Computed values

r2SCAN+rVV10 predicts that the reaction OH* + Hacac → acac* + H2O (Hacac = acetylacetone (enol)) on amorphous Ta2O5 with 4.7 OH per nm² (1.27 nm² cell) (remark: one patch of a glass that a learned potential made; the slab has a lower form) has a r(Ta–O) for the bond formed, product structure of 2.10 Å.
r2SCAN+rVV10 gives the reaction O-H* + TaCl5 → O-TaCl4* + HCl (first ligand exchange) on hydroxylated α-Al2O3 substrate, (0001) face, bridging OH site density 15.3 nm⁻² (A = 1.37 nm² per surface cell) a d_Ta-O (new bond, final state) of 1.76 Å.
r2SCAN+rVV10 predicts that the reaction O-TaCl4* + H2O → O-TaCl3(OH)* + HCl (co-reactant's ligand exchange; following O-H* + TaCl5 → O-TaCl4* + HCl; the grafted Ta is bonded to one O and one OH of the surface) on silanol-terminated SiO2(101) in the α-cristobalite structure, αOH = 4.9 OH/nm² (single silanols only) (A = 1.63 nm² per surface cell) has a d_Ta-O (new bond, final state) of 1.83 Å and a d_H-O (new bond, final state) of 0.96 Å.
r2SCAN+rVV10 gives the reaction O-Ta(NMe2)4* + H2O → O-Ta(NMe2)3(OH)* + HNMe2 (co-reactant's ligand exchange; following O-H* + Ta(NMe2)5 → O-Ta(NMe2)4* + HNMe2; the grafted Ta is bonded to two O of the surface) on amorphous InGaZnO4 with 6.9 OH per nm² (1.16 nm² cell) (remark: one patch of a glass that a learned potential made) a d_Ta-O (new bond, final state) of 1.95 Å.